Computed values

HSEsol run on Ga2Sb2S3Te3, two-dimensional crystal (remark: doubtful) finished: ionisation energy = 5.39 eV
HSE06@PBE run on MoSTe, two-dimensional crystal, in-plane ε_xx = ε_yy = -1.5% (remark: doubtful) finished: ionisation energy = 4.74 eV
PBEsol run on GeSb2SeTe3, two-dimensional crystal, uniaxially strained in-plane by +3.6%, normal to a shortest lattice vector, remaining dimensions unchanged (remark: doubtful) finished: ionisation energy = 5.75 eV
vdW-DF-cx run on yttrium sesquiselenide, two-dimensional crystal finished: ionisation energy = 6.76 eV
PBEsol run on platinum ditelluride, two-dimensional crystal, uniaxial Δa/a_0 = +1.5%, with a the shortest lattice vector finished: ionisation energy = 4.73 eV
WC run on ZrPtS4, two-dimensional crystal finished: ionisation energy = 5.94 eV
r2SCAN run on In2TeSe, two-dimensional crystal, uniaxial ΔL/L_0 = +2% along the in-plane direction orthogonal to a shortest lattice vector (remark: doubtful) finished: ionisation energy = 5.66 eV
r2SCAN run on MgP2SnS6, sheet, +0.8% biaxial strain in its plane finished: ionisation energy = 5.95 eV
HSE06 run on HfZr2Se6, two-dimensional crystal finished: ionisation energy = 5.91 eV
PBEsol+SOC run on VReS2Se2, two-dimensional crystal, lattice fixed to that of MoReS2Se2 (remark: doubtful) finished: ionisation energy = 5.72 eV
PBE run on BiSbSTe2, two-dimensional crystal (remark: doubtful) finished: ionisation energy = 6.45 eV
HSE06@PBE run on tin(IV) selenide, two-dimensional crystal finished: ionisation energy = 6.50 eV
HSE06@PBE run on WMo3S8, two-dimensional crystal, uniaxial Δa/a_0 = +3%, with a the shortest lattice vector finished: ionisation energy = 5.99 eV
PBEsol run on W3S5Se, two-dimensional crystal, uniaxial Δa/a_0 = +1.5%, with a the shortest lattice vector (remark: doubtful) finished: ionisation energy = 5.51 eV
AM05 run on PbO, sheet, +1% biaxial strain in its plane finished: ionisation energy = 4.13 eV
rSCAN run on AlIn4GaTe3Se3, two-dimensional crystal, in-plane ε_xx = ε_yy = -1.5% (remark: doubtful) finished: ionisation energy = 5.83 eV